Computed values

In3GaN3As in Pm, monoclinic, -3.6% uniaxial deformation along [100], cell otherwise fixed / r2SCAN / mean nearest-neighbour (NN) spacing 2.125 Å / distance from arsenic to the closest atom in its first coordination shell 2.339 Å / maximum distance from As to its first-shell neighbors 2.476 Å
PtCuAl2 in P2/m, monoclinic, biaxially strained by +3% in the (001) plane, cell otherwise fixed / PBEsol / mean nearest-neighbour (NN) spacing 2.625 Å / distance from platinum to the closest atom in its first coordination shell 2.625 Å / maximum distance from Pt to its first-shell neighbors 2.916 Å